DFT results

antifluorite Ir₂P / DFT-PBEsol / average DOS within approximately ±0.2 eV of the Fermi level 0.312 states/eV per atom / average Fermi velocity 9.656 10⁵ m/s
In₂Sb₂Se₃Te₃ (space group Imm2), -3% strain along the [001] axis, no transverse cell relaxation / DFT-r2SCAN (remark: doubtful) / average DOS within approximately ±0.2 eV of the Fermi level 0.355 states/eV per atom
NbWSe4 (space group P-6m2) / rev-vdW-DF2 / average DOS within approximately ±0.2 eV of the Fermi level 0.472 states/eV per atom
CrVP2 (space group P-3m1), on the lattice of CrVAs2 / DFT-PBE / average DOS within approximately ±0.2 eV of the Fermi level 0.605 states/eV per atom / average Fermi velocity 2.902 10⁵ m/s / spin polarization near the Fermi level 26.84 % / largest on-site spin moment 3.120 μ_B
Tl2SbBi (space group P4/mmm), on the lattice of In2SbBi / r2SCAN+D3(BJ) (remark: doubtful) / average DOS within approximately ±0.2 eV of the Fermi level 0.441 states/eV per atom / average Fermi velocity 5.986 10⁵ m/s
Ni₄AgAuSn₂ (space group P4/mmm), biaxial ε∥ = +0.75%, (001) plane / DFT-PBE / average DOS within approximately ±0.2 eV of the Fermi level 0.559 states/eV per atom / strain energy per atom 0.206 meV/atom / direction-averaged in-plane stress σip (positive for tension) 0.266 GPa
HfNb₃N₄ (space group Pm3̄m) / DFT-PBEsol / average DOS within approximately ±0.2 eV of the Fermi level 0.434 states/eV per atom
TiTaAl₆ (space group Cmmm), biaxial ε∥ = -1.5%, (001) plane / DFT (LDA) / average DOS within approximately ±0.2 eV of the Fermi level 0.292 states/eV per atom / strain energy per atom 7.892 meV/atom / direction-averaged in-plane stress σip (positive for tension) -5.518 GPa